We ran r2SCAN+D3(BJ) on NbLu₂KO₆ in C2/m (remark: doubtful: it includes the strain energy of another functional's geometry) and found that its ΔH_f is -3.30 eV/atom. We ran GGA-PBEsol on Pt₈Ti in I4/mmm and found that its ΔH_f is -0.47 eV/atom. We ran HSE on Pb₂Ge₃ in C2/m (remark: doubtful: it includes the strain energy of another functional's geometry) and found that its ΔH_f is 0.22 eV/atom. When GaIn₃S₄Te₂ in Cm is calculated with optPBE-vdW, the ΔH_f is -0.57 eV/atom. When Al₄NiCo₅Mo₂ in I4/mmm is calculated with DFT-LDA (remark: doubtful: it includes the strain energy of another functional's geometry), the ΔH_f is -0.47 eV/atom. When Mn₄PtCo₃ in Im3̄m is calculated with MS0, the ΔH_f is -0.35 eV/atom. We ran r²SCAN on CaSrBa₃O₅ in Cm and found that its ΔH_f is -2.83 eV/atom. When Mn2CoB2 in Cmmm is calculated with optB88-vdW (remark: doubtful: it includes the strain energy of another functional's geometry), the ΔH_f is -0.29 eV/atom. When InTiSeS in R3m is calculated with optB88-vdW (remark: doubtful: it includes the strain energy of another functional's geometry), the ΔH_f is -1.05 eV/atom. We ran PET-OMAD-S (machine-learned potential) on InAu₄Ag₂ in Cm and found that its ΔH_f is -0.10 eV/atom. We ran GGA-PBEsol on Ni₅CoLi₃Ge₃ in Imm2 and found that its ΔH_f is -0.37 eV/atom. When Y₂NBi in P4/nmm is calculated with HSE, the ΔH_f is -1.46 eV/atom. We ran DFT-LDA on ZnCd3As8 in P-3m1 and found that its ΔH_f is 0.10 eV/atom. We ran BEEF-vdW on CaBi2S4 in R-3m and found that its ΔH_f is -0.95 eV/atom. When GaSbSe₄ in P4̄2c is calculated with r2SCAN+D3(BJ), the ΔH_f is -0.29 eV/atom. We ran PET-MAD-S 1.6 (machine-learned potential) on TaGeP in P4/nmm and found that its ΔH_f is -0.49 eV/atom.